GGA-PBEsol gives the (100) ordered Ge0.25Si0.75 surface (#12) (12.7 Å film with H-terminated surfaces) a surface energy relative to the bulk and H2 molecules of 0.235 J/m².
r2SCAN meta-GGA predicts that ordered InGa0.5Al0.5Se1.5S1.5 (#1) has an energy of formation of -0.75 eV/atom.